Simulation summary

gas-phase reaction MoO2I → MoOI + O by PBE0-D3(BJ) (remark: not checked against measurements) => reaction enthalpy at 298 K 586.9 kJ/mol, reaction entropy at 298 K and 1 bar 142 J/(mol K)
the gas-phase ligand exchange NbI5 + AlH3 → NbHI4 + AlH2I by PBE0-D3(BJ)//ωB97X-D3(BJ) (remark: not checked against measurements) => reaction enthalpy at 298 K -68.8 kJ/mol
gas-phase reaction C2H6 → 2 CH3 by PBE0-D3(BJ) => reaction enthalpy at 298 K 372.0 kJ/mol, reaction entropy at 298 K and 1 bar 162 J/(mol K)
the gas-phase reaction WF6 + Si(CH3)(OSiH3)3 → W(CH3)F5 + SiF(OSiH3)3, second reactant: a molecular model of a methyl; surface modeled: a low-k organosilicate by PBE0-D3(BJ)//ωB97X-D3(BJ) (remark: not checked against measurements) => reaction enthalpy at 298 K 28.9 kJ/mol
gas-phase reaction Ir(hfac)(CO)2 → Ir(CO)2 + hfac, hfac: hexafluoroacetylacetonate by PBE0-D3(BJ) (remark: not checked against measurements; spin-orbit coupling is treated only roughly) => reaction enthalpy at 298 K 449.9 kJ/mol, reaction entropy at 298 K and 1 bar 215 J/(mol K)
gas-phase reaction GeH3(SH) → GeH2 + H2S by ωB97M(2)//PBE0-D3(BJ) (remark: not checked against measurements) => reaction enthalpy at 298 K 189.8 kJ/mol
gas-phase reaction Al(OtBu)3 + HF → AlF(OtBu)2 + tBuOH by ωB97M-V//PBE0-D3(BJ) (remark: not checked against measurements) => reaction enthalpy at 298 K -39.7 kJ/mol, Gibbs energy of reaction at 298 K and 1 bar -55 kJ/mol, Gibbs energy of reaction at 500 K and 1 bar -68 kJ/mol, Gibbs energy of reaction at 700 K and 1 bar -81 kJ/mol
gas-phase reaction CH2CHCHCHCCH → CH2CHCHCCCH + H by optB88-vdW//PBE0-D3(BJ) (remark: not checked against measurements) => reaction enthalpy at 298 K 397.3 kJ/mol
the gas-phase ligand exchange Nb(CH3O)5 + AlH3 → NbH(CH3O)4 + AlH2(CH3O) by ωB97M-V//ωB97X-D3(BJ) (remark: not checked against measurements) => reaction enthalpy at 298 K -21.9 kJ/mol, Gibbs energy of reaction at 100 °C and 1 bar -32.3 kJ/mol, Gibbs energy of reaction at 200 °C and 1 bar -35.0 kJ/mol, Gibbs energy of reaction at 300 °C and 1 bar -37.5 kJ/mol, Gibbs energy of reaction at 400 °C and 1 bar -40.0 kJ/mol
gas-phase reaction Al(C2H5)3 → AlH(C2H5)2 + C2H4 by RPBE//PBE0-D3(BJ) (remark: the same calculation in ωB97M-V missed its lab check) => reaction enthalpy at 298 K 96.6 kJ/mol
gas-phase reaction HCl + SiH(OSiH3)3 → H2 + SiCl(OSiH3)3, second reactant: a molecular model of a hydride; surface modeled: silica by r2SCAN-D4//ωB97X-D3(BJ) (remark: not checked against measurements) => reaction enthalpy at 298 K -100.3 kJ/mol
gas-phase reaction Ge(tBu)4 → GeH(tBu)3 + Me2C=CH2 by ωB97M(2)//PBE0-D3(BJ) (remark: not checked against measurements) => reaction enthalpy at 298 K 60.1 kJ/mol
gas-phase reaction Sc(MeCp)3 → Sc(cyclo[C(CH2)CHCHCHCH])(MeCp) + cyclo[C(CH3)CHCH2CHCH] by ωB97M(2)//PBE0-D3(BJ) (remark: not checked against measurements) => reaction enthalpy at 298 K 205.6 kJ/mol
gas-phase abstraction Ir(MeCp)(cod) + CH3 → Ir(cyclo[CH2CH2CHCHCH2CHCHCH])(MeCp) + CH4, cod: 1,5-cyclooctadiene by r2SCAN-D4//ωB97X-D3(BJ) (remark: the same calculation in ωB97M-V missed its lab check on transition metals' reaction enthalpies) => reaction enthalpy at 298 K -59.6 kJ/mol
gas-phase protolysis MoH2Cp2 + HCl → MoH2CpCl + CpH by ωB97M-V//ωB97X-D3(BJ) (remark: this method missed its lab check on transition metals' reaction enthalpies) => reaction enthalpy at 298 K 128.2 kJ/mol, Gibbs energy of reaction at 100 °C and 1 bar 106.6 kJ/mol, Gibbs energy of reaction at 200 °C and 1 bar 100.9 kJ/mol, Gibbs energy of reaction at 300 °C and 1 bar 95.4 kJ/mol, Gibbs energy of reaction at 400 °C and 1 bar 90.1 kJ/mol
the gas-phase reaction IrH(PF3)4 → IrH(PF3)3 + PF3 by optB88-vdW//PBE0-D3(BJ) (remark: not checked against measurements) => reaction enthalpy at 298 K 134.2 kJ/mol